strained cells' levels (r2SCAN, without spin-orbit coupling) gives Rh7As5Se11 in No. 146 (temperature: 600, bands: hse06, carriers: electrons, doping: 19) a deformation potential constant E1 for electrons of 3.2 eV.
strained cells' levels (r2SCAN, without spin-orbit coupling) gives Ce3La7Ca3N13 in No. 146 (temperature: 600, bands: hse06, carriers: electrons, doping: 19) a deformation potential constant E1 for electrons of 3.2 eV.
strained cells' levels (r2SCAN, without spin-orbit coupling) gives Al2Ag2Te3S in No. 5 a deformation potential constant E1 for electrons of 4.4 eV.
strained cells' levels (r2SCAN, without spin-orbit coupling) predicts that wurtzite aluminum antimonide (temperature: 900, bands: hse06, carriers: electrons, doping: 19) has a deformation potential constant E1 for electrons of 4.7 eV.
strained cells' levels (r2SCAN, without spin-orbit coupling) predicts that zirconium dibromide (ZrBr2) in No. 166 (temperature: 600, bands: hse06, carriers: electrons, doping: 19) has a deformation potential constant E1 for electrons of 2.5 eV.
strained cells' levels (r2SCAN, without spin-orbit coupling) predicts that CuAs2 in No. 14 (temperature: 600, bands: hse06, carriers: electrons, doping: 19) has a deformation potential constant E1 for electrons of 2.5 eV.
strained cells' levels (r2SCAN, without spin-orbit coupling) predicts that La2GeI2 in R-3m (temperature: 900, bands: hse06, carriers: electrons, doping: 19) has a deformation potential constant E1 for electrons of 2.1 eV.
strained cells' levels (r2SCAN, without spin-orbit coupling) gives Sn3As4 in No. 215 (temperature: 900, bands: hse06, carriers: electrons, doping: 19) a deformation potential constant E1 for electrons of 4.0 eV.
strained cells' levels (r2SCAN, without spin-orbit coupling) gives antifluorite magnesium germanide in No. 225 (temperature: 600, bands: hse06, carriers: electrons, doping: 19) a deformation potential constant E1 for electrons of 2.7 eV.
strained cells' levels (r2SCAN, without spin-orbit coupling) predicts that Sc2Se3 in Fddd (temperature: 900, bands: hse06, carriers: electrons, doping: 19) has a deformation potential constant E1 for electrons of 2.8 eV.
strained cells' levels (r2SCAN, without spin-orbit coupling) gives TiCu4Se4 in No. 215 (temperature: 300, bands: hse06, carriers: electrons, doping: 19) a deformation potential constant E1 for electrons of 2.4 eV.
strained cells' levels (r2SCAN, without spin-orbit coupling) predicts that La3Cu3Sb4 in I-43d (temperature: 300, bands: hse06, carriers: electrons, doping: 19) has a deformation potential constant E1 for electrons of 1.5 eV.
strained cells' levels (r2SCAN, without spin-orbit coupling) gives MoLiO2 in No. 2 (temperature: 900, bands: hse06, carriers: electrons, doping: 19) a deformation potential constant E1 for electrons of 2.6 eV.
strained cells' levels (r2SCAN, without spin-orbit coupling) predicts that TlSe-type thallium indium disulfide (temperature: 600, bands: hse06, carriers: electrons, doping: 19) has a deformation potential constant E1 for electrons of 4.3 eV.
strained cells' levels (r2SCAN, without spin-orbit coupling) gives BaSe2 in I4/mcm (temperature: 600, bands: hse06, carriers: electrons, doping: 19) a deformation potential constant E1 for electrons of 0.9 eV.
strained cells' levels (r2SCAN, without spin-orbit coupling) predicts that GaInTe5 in No. 82 (temperature: 600, bands: hse06, carriers: electrons, doping: 19) has a deformation potential constant E1 for electrons of 1.0 eV.
strained cells' levels (r2SCAN, without spin-orbit coupling) predicts that Au2SbAsTe2 in No. 4 has a deformation potential constant E1 for electrons of 2.3 eV.
strained cells' levels (r2SCAN, without spin-orbit coupling) gives Zn4SbPI2 in No. 121 (temperature: 900, bands: hse06, carriers: electrons, doping: 19) a deformation potential constant E1 for electrons of 0.8 eV.
strained cells' levels (r2SCAN, without spin-orbit coupling) predicts that CuAgB2Se4 in No. 17 (temperature: 900, bands: hse06, carriers: electrons, doping: 19) has a deformation potential constant E1 for electrons of 1.9 eV.
strained cells' levels (r2SCAN, without spin-orbit coupling) predicts that Sn9Ag6GeP12 in No. 82 (temperature: 900, bands: hse06, carriers: electrons, doping: 19) has a deformation potential constant E1 for electrons of 1.9 eV.
strained cells' levels (r2SCAN, without spin-orbit coupling) gives GeSi2 in R-3 (temperature: 600, bands: hse06, carriers: electrons, doping: 21) a deformation potential constant E1 for electrons of 3.1 eV.
strained cells' levels (r2SCAN, without spin-orbit coupling) gives Mo2KO4 in No. 2 (temperature: 900, bands: hse06, carriers: electrons, doping: 19) a deformation potential constant E1 for electrons of 1.8 eV.
strained cells' levels (r2SCAN, without spin-orbit coupling) gives BaCaSn in Pnma (temperature: 600, bands: hse06, carriers: electrons, doping: 19) a deformation potential constant E1 for electrons of 2.8 eV.
strained cells' levels (r2SCAN, without spin-orbit coupling) gives tungsten trioxide (WO3) in No. 14 (temperature: 900, bands: hse06, carriers: electrons, doping: 19) a deformation potential constant E1 for electrons of 5.4 eV.